{"formula": "Zr₂SnS₆", "sg": "P-3m1", "case": "(0001)-plane biaxial strain: -3.6%", "xc": "r2SCAN+D3(BJ)", "volume [Å³ per atom]": 21.5}